Calculated properties

PtNi6 [C2/m] by DFT (LDA) => density of states within about 0.2 eV of the Fermi level 1.617 states/eV per atom, spin polarisation near the Fermi level -73.82 %, largest spin moment on one atom 0.684 μB